Simulation summary

Compound; Case; Theory; Remark; net Ru loading per cycle at T = 100 °C [atoms/nm²]; net Ru loading per cycle at T = 200 °C [atoms/nm²]; net Ru loading per cycle at T = 300 °C [atoms/nm²]; net Ru loading per cycle at T = 400 °C [atoms/nm²]
thermal Ru ALD on Ru(0001) using a Ru(EtCp)2/NH₃/H₂ pulse sequence; doses: 10 Pa for 2 s then 100 Pa for 10 s then 100 Pa for 10 s, with 5 s purges; a mean-field microkinetic model on RPBE//rev-vdW-DF2 (worse than guessing on published processes); "this model missed its lab check; the model has no sink for the precursor's carbon, so any that stays limits growth; no growth of Ru; that may be false, as this functional puts deposition too far uphill"; 0.00; 0.00; 0.00; 0.00